Simulation summary

4H-carborundum, cobalt interstitial, spin magnetic moments of 1 and 0 μB in charge states 0 and -1, respectively; DD-r²SCAN (remark: one charge is never the lowest (negative U)); transition level ε(0/-) measured from the VBM 2.17 eV; transition level ε(0/-) measured down from the CBM 1.34 eV